With PBEsol on r2SCAN+rVV10 geometries, we obtain for an antipolar o-Hf0.5Zr0.5O2 (001) film (Pbca, freestanding, 6 cation layers thick) (indexing cell 10.0 × 5.2 × 5.1 Å, Hf–Zr alternating-plane order, bare faces, 2 Y-for-Hf and 1 O vacancy per 53 Å² cell, dopants in the surface cation layer) (remark: not checked against measurements; includes a lasting rearrangement of the host) a solution energy relative to bixbyite Y2O3 and monoclinic HfO2 of -0.332 eV per Y and a dopant-induced shift in the vacuum-level step ΔE_vac (dopant side minus far side) of -0.10 eV.